Computed values

Q: What does RPBE on r²SCAN geometries give for Fe dissolved in NTi (Fm-3m) (chemical-potential range limited by precipitation of the pure elements or by vacancies forming spontaneously, without other compounds as competing phases) (remark: the same calculation in r2SCAN missed its lab check)?
A: The Q (V_Ti mechanism, equilibrium, Ti-rich, from the most stable site) is 4.50 eV, the activation energy for N-vacancy-mediated diffusion at equilibrium under Ti-rich conditions, referenced to the most stable site is 3.34 eV, the activation energy for Ti-vacancy-mediated diffusion at equilibrium under N-rich conditions, referenced to the most stable site is 2.74 eV and the Q (V_N mechanism, equilibrium, N-rich, from the most stable site) is 8.63 eV.

Task: estimate the CCSD(T)//ωB97X-D3(BJ) result for the electron-induced breakup of a free Al(OH) molecule into atomic aluminum, the OH⁺ cation and 2 outgoing electrons (remark: not checked against measurements).
Answer: reaction threshold energy from thermochemistry at 0 K 18.55 eV

Q: What does a collision-limit estimate on CCSD(T)//PBE0-D3(BJ) give for the gas-phase reaction SiH3(NCO) → SiH3 + NCO (remark: not checked against measurements)?
A: The log10 of the upper limit to the high-pressure-limit rate constant (s⁻¹) at 200 °C is -35.2, the log10 of the upper limit to the high-pressure-limit rate constant (s⁻¹) at 300 °C is -25.9 and the log10 of the upper limit to the high-pressure-limit rate constant (s⁻¹) at 400 °C is -19.4.

Task: estimate the B3LYP-D4/C-PCM with no outer waters result for [Si(OH)4](aq) (tetrahedral coordination, spin singlet).
Answer: O–H bond length of the H with the most positive partial charge 0.969 angstrom, ZPE 148.4 kJ mol⁻¹, harmonic wavenumber of the symmetric Si–ligand stretch 768 cm-1 and Si coordination number 4

Task: estimate the DD-PBE0 result for oxygen vacancy in amorphous Ga–Zn–O (Ga:Zn = 5:1) (remark: a learned potential made the glass; not checked against measurements; only 4 of 32 sites gave a value; in r2SCAN it would probably ionise first at some sites).
Answer: standard deviation over sites of the lowest single-hop barrier (charge 0, the O about it rearrange, while its electrons stay on the same two metals) 0.59 eV

Task: estimate the PBEsol ΔSCF on r²SCAN+rVV10 geometries result for a surface In atom (bonded to 4 O, and to Cl of the adsorbate; 1.0 Å below the adsorbate-free surface's top heavy atom) beside intact adsorbed InCl3 on bare a-InGaZnO4 surface (adsorbed at a surface density of 0.86 × 10¹⁴ per cm²) (remark: its lab check passed, but had no case like this; one small patch, and a learned potential made the glass).
Answer: In 3d5/2 binding energy shift relative to the substrate peak 0.09 eV

Q: What does r²SCAN+rVV10 give for Y in place of Hf paired with a vacancy of O at the 180° domain wall on (010) in polar orthorhombic (Pca21) Hf0.5Zr0.5O2 (with the tetragonal pattern kept and the polar layers in register, cations ordered in planes that alternate along c, charge +1, defect at (0, 0, 0) and (0.25, -0.25, -0.25) of the non-polar parent's cell, 3-fold O site, one defect per 53 Å² of wall, wall moving with oxygen staying in its cation tetrahedron) (remark: not checked against measurements)?
A: The clean-wall barrier for an equal wall area is 0.141 eV.

Task: estimate the r2SCAN result for an In atom (with a share of the trapped electrons; neighbours O at 2.16, 2.17, 2.18, 2.23 and 2.33 Å; nearest metal In at 3.15 Å; 2.03 Å from the defect) at an O vacancy (charge 0; the missing O was bonded to 3 In; nearest metals In at 1.9 Å, In at 2.0 Å, In at 2.3 Å, In at 3.5 Å and In at 3.8 Å) in amorphous In-Ga-Zn oxide (In:Ga:Zn = 10:1:1) (remark: a learned potential made the glass; it may ionize in a larger cell).
Answer: s-electron gain inside the atomic sphere vs. the same atom with no defect 0.04

Q: What does r²SCAN-D4//ωB97X-D3(BJ) give for the formation of the Ta(SiCl3)Cl3⁺/Cl⁻ ion pair (cation rearranged) in electron collisions with free Ta(SiCl3)Cl4 molecules (remark: not checked against measurements)?
A: The reaction threshold energy from thermochemistry at 0 K is 7.42 eV.

Task: estimate the ωB97M-V//ωB97X-D3(BJ) result for CF3⁻ formation via Sb atom loss upon electron attachment to gas-phase Sb(CF3) (remark: not checked against measurements).
Answer: reaction threshold energy from thermochemistry at 0 K 0.30 eV

Q: What does HSE06 give for substitutional O on the C site next to substitutional B on the C site (O_C–B_C) in 4H-CSi (most stable geometry for each charge state) (remark: its two charges lie on unlike sites or axes; not checked against measurements)?
A: The (0/1−) CTL above the VBM is 2.58 eV, the ∂(ε(0/-1) − E_VBM)/∂P is 8 meV/GPa and the pressure dependence of the (0/-1) level depth below EC, d(EC − ET)/dP is -6 meV/GPa.

Q: What does binary-encounter-Bethe (BEB) theory on Hartree-Fock orbitals with an ωB97M-V threshold give for gaseous ZnCl2(AsH3) (name: (arsine)dichlorozinc) (remark: not checked against measurements)?
A: The total electron impact ionisation cross-section at 100 eV is 13.1 Å², the total electron impact ionisation cross-section at 200 eV is 10.4 Å², the total electron impact ionisation cross-section at 500 eV is 6.19 Å² and the total electron impact ionisation cross-section at 1000 eV is 3.82 Å².

Task: estimate the r²SCAN+rVV10//rev-vdW-DF2 result for the reaction MoCl5(g) + 5/2 chd(g) → Mo(s) + 5/2 C6H6(g) + 5 HCl(g) (chd: 1,3-cyclohexadiene) (remark: this method missed its lab check, putting depositions too far uphill).
Answer: electronic energy change of the reaction, ΔE 0.45 eV, reaction free energy ΔG(T = 200 °C, pi = 1 bar for each gas) -2.39 eV, reaction free energy ΔG(T = 300 °C, pi = 1 bar for each gas) -2.89 eV and reaction free energy ΔG(T = 400 °C, pi = 1 bar for each gas) -3.38 eV

Q: What does B2GP-PLYP-D3(BJ)//ωB97X-D3(BJ) give for gaseous H2O (name: water) (remark: not checked against measurements)?
A: The adiabatic ionisation potential (AIP) is 12.48 eV.

Q: What does ωB97M-V/SMD//B3LYP-D4 give for the first transition state in the aqueous cleavage of the In-As bond of In(OH)2(H2O)-AsH2 (a cluster model of InAs) by acid hydrolysis with H3O⁺ (3 further explicit waters, etchant at 1 mol/L, hydrolysis; at this point: 3 H transfers)?
A: The Wiberg bond order between the central In and the leaving As is 0.82, the IAO partial charge of the central In is 1.43 e and the IAO atomic charge on the departing As atom is 0.13 e.

Q: What does rev-vdW-DF2 give for the NiSi (102) surface (Pnma) (outer planes as cut: Ni/Si/Ni/Ni at depths of 0.0/0.1/0.6/1.3 Å, axes: 5.2 × 3.4 × 5.6 Å) (remark: not checked against measurements)?
A: The E_surf (at mid-range chemical potentials) is 2.88 J/m2, the E_surf (Si-poor limit) is 2.81 J/m2 and the E_surf (Si-rich limit) is 2.96 J/m2.

Q: What does transition-state theory on r²SCAN+rVV10 give for the reaction Si-O + HF → Si-F + H-O of one molecule with one Si-O bond in amorphous silicon oxycarbide with 9% C and no H (modelled as Si42C10O64) (at one 1.68 Å bond picked for a low product, with the attacked Si bonded to 3 O and 1 C, and the leaving O to 2 Si at an angle of 125° to the bond) (remark: not checked against measurements; the glass is a bond-switching model; no tunnelling or back reaction)?
A: The log₁₀(k0/s⁻¹) at 25 °C, with the zero-point term absorbed into the prefactor k0 is 12.9, the common logarithm of the rate constant in s⁻¹ at T = 400 °C, given a molecule neighboring the bond is 8.9, the log10 of the number of reactions per bond per second at 400 °C when equilibrated with the gas at 1 bar is 5.6, the log₁₀(k0/s⁻¹) at 400 °C, with the zero-point term absorbed into the prefactor k0 is 12.3, the common logarithm of the rate constant in s⁻¹ at T = 900 °C, given a molecule neighboring the bond is 10.1 and the log10 of the number of reactions per bond per second at 900 °C when equilibrated with the gas at 1 bar is 5.7.

Q: What does r²SCAN+rVV10 give for XeF2 adsorbed on bare W(110) (coverage 0.88 per nm², reacted: split into Xe (on W) and 2 × F (on W), 2 Xe-F bonds opened)?
A: The shortest adsorbate–surface Xe–W distance is 3.39 angstrom and the shortest adsorbate–surface F–W distance is 2.11 angstrom.

Q: What does optB88-vdW//r²SCAN+rVV10 give for bis(cyclopentadienyl)dihydridomolybdenum adsorbed on a full inhibitor layer of acetylacetone (enol) (bound by Hacac + NH2* → C5H7O2* + NH3; 3.4 per nm²), less one molecule per cell, on amorphous Si3N4 with 4.3 NH2 and 4.3 NH per nm² (1.16 nm² cell) (remark: not checked against measurements; one patch of a glass that a learned potential made; the slab has a lower form)?
A: The ΔE_ads for the molecularly adsorbed state (negative = stable) is -0.93 eV.

Q: What does optB88-vdW//rev-vdW-DF2 give for the C2H5* + O* → CH3CH* + OH* step on the (211) surface of Rh (remark: not checked against measurements)?
A: The reaction energy at infinite separation of the adsorbed species is -0.32 eV.

Task: estimate the a collision-limit estimate on r²SCAN-D4//PBE0-D3(BJ) result for the gas-phase reaction SiH2(NMe2)2 → SiH(NMe2)2 + H (remark: not checked against measurements).
Answer: log10 of the upper limit to the high-pressure-limit rate constant (s⁻¹) at 200 °C -23.0, log10 of the upper limit to the high-pressure-limit rate constant (s⁻¹) at 300 °C -16.0 and log10 of the upper limit to the high-pressure-limit rate constant (s⁻¹) at 400 °C -11.0

Task: estimate the HSE06 on r²SCAN+rVV10 geometries result for t-ZrO2:Gd (P42/nmc) with 6.25% Gd on the cation sublattice and 1.56% charge-compensating V_O on the O sublattice (epitaxial constraint: polar phase (111), biaxial strain +1%, orientation of lowest energy for this phase, 1 SQS, Zr30Gd2O63) (remark: not checked against measurements; 4f levels left out).
Answer: offset of the highest occupied level from that of the polar Pca2_1 film, aligned at the anions -0.13 eV and conduction band minimum relative to that of the polar Pca21 film (aligned at the anions) 0.46 eV

Task: estimate the B3LYP-D4/C-PCM result for the second intermediate in the aqueous cleavage of the Si-O bond of SiH3-OSiH3 (a cluster model of hydrogen silsesquioxane) by HF (3 further explicit waters, etchant at 1 mol/L, associative path; at this point: adduct).
Answer: Si-O bond distance (bond to the leaving group) 2.246 angstrom, new Si–F bond length 1.695 angstrom and angle between the newly formed bond and the leaving-group bond 178 degrees

Q: What does ωB97M-V/C-PCM//B3LYP-D4 give for the aqueous cleavage of the B-O bond of [BF2(OH)-OH]⁻ by HF (3 further explicit waters, etchant at 1 mol/L, dissociative path) (remark: this method missed its lab check; rough, as its top isn't a saddle)?
A: The ΔG‡ at 25 °C (maximum rise in G from the reactants or any prior minimum) is 62.3 kJ mol⁻¹ and the log10 of the Eyring rate constant per bond (s⁻¹) at 25 °C and 1 M etchant is 1.9.

Q: What does binary-encounter-Bethe (BEB) theory on Hartree-Fock orbitals with an ωB97M-V threshold give for gaseous Zn(SMe)2 (name: bis(methanethiolato)zinc) (remark: not checked against measurements)?
A: The electron-impact ionisation rate coefficient for Maxwellian electrons at kT = 2 eV is 8e-16 m³/s, the electron-impact ionisation rate coefficient for Maxwellian electrons at kT = 3 eV is 5.3e-15 m³/s, the electron-impact ionisation rate coefficient for Maxwellian electrons at kT = 5 eV is 2.9e-14 m³/s and the electron-impact ionisation rate coefficient for Maxwellian electrons at kT = 10 eV is 1.3e-13 m³/s.

Task: estimate the scalar-relativistic r²SCAN result for the isolated neutral H–Nb diatomic system (lowest electronic state identified).
Answer: energy of the second-lowest electron configuration found relative to the lowest at r = 1 Å 0.69 eV, energy of the second-lowest electron configuration found relative to the lowest at r = 1.1 Å 0.56 eV, energy of the second-lowest electron configuration found relative to the lowest at r = 1.2 Å 0.44 eV, energy of the second-lowest electron configuration found relative to the lowest at r = 1.3 Å 0.35 eV and energy of the second-lowest electron configuration found relative to the lowest at r = 1.4 Å 0.27 eV

Q: What does PBE0-D3(BJ)/SMD//B3LYP-D4 give for Si–Si bond rupture on H₂O attack in aqueous medium (silicon represented by the cluster SiH2(OH)–Si(OH)3) (3 additional explicit water molecules, pure water, associative mechanism) (remark: this method missed its lab check)?
A: The ΔG(separated reactants → product complex) at 25 °C is -100.6 kJ mol⁻¹.

Q: What does scalar-relativistic Hartree-Fock give for the isolated neutral S–Te diatomic system (energy: CM frame, scattering: classical, potential: repulsive part, state: lowest found) (remark: not checked against measurements; the basis may hold a barely bound electron too tightly)?
A: The σm at 3000 eV is 0.647 Å².

Task: estimate the rev-vdW-DF2//r²SCAN+rVV10 result for bis(ethylcyclopentadienyl)ruthenium adsorbed on a full inhibitor layer of methanesulfonic acid (bound by MeSO3H + OH* → CH3SO3* + H2O; 3.4 per nm²), less one molecule per cell, on amorphous SiO2 surface with an OH density of 4.1 nm⁻² (surface cell area 1.45 nm²) (remark: not checked against measurements; one patch of a glass that a learned potential made; the slab has a lower form).
Answer: ΔE_ads for the molecularly adsorbed state (negative = stable) -0.79 eV

Q: What does PBEsol on r²SCAN geometries give for amorphous CaMgSi2O6 with one added K atom (EF at midgap) (remark: not checked against measurements; a learned potential made the glass)?
A: The most stable charge state is 1 e.

Task: estimate the transition-state theory on r²SCAN+rVV10 result for the reaction Hf(NMe2)4 → Hf(NMe2)3* + NMe2* (Hf(NMe2)4 = tetrakis(dimethylamido)hafnium) at a full inhibitor layer of butylamine (bound by BuNH2 → C4H10N* + ½ H2; 6.1 per nm²), less one molecule per cell, on clean (111) facet of Cu (1.48 nm² periodic slab, gas held at 10 Pa) (remark: not checked against measurements; a surface atom is drawn up, over an unknown barrier; from a constrained structure, not a true saddle; the inhibitors move aside, over an unknown barrier; with estimated vibrations).
Answer: log10 of the pre-exponential factor for the reaction from the adsorbed state in s⁻¹ at 250 °C 9.9 and log10 of the rate constant from the adsorbed state in s⁻¹ at 250 °C -28.9

Q: What does PBEsol (partly with r²SCAN force constants) + T-matrix and Boltzmann transport give for substitutional Pt (Pt_Si) in diamond cubic Si (Fd-3m) (net charge +1, 1 unpaired e⁻, 1E20 defects/cc, free-carrier scattering omitted) (remark: the same calculation in r2SCAN missed its lab check on dopants that give free carriers; leaves out scattering by the defect's spin or reorientation; rough, as its electronic state depends on the k-points)?
A: The relative reduction in κph (300 K) is 72 % and the thermal resistivity increment ΔW (300 K) is 19 m K/kW.